Simulation summary

[r2SCAN] CrFe2Rh (space group Pmm2): worst-axis ρ0λ = 15.8 ×10⁻¹⁶ Ω m², spin polarization P of the electric current = 4 %